DFT results

Ruddlesden–Popper Ba3Zr2O7 by evGW0 from r2SCAN → minimum direct band gap (evGW0) 5.65 eV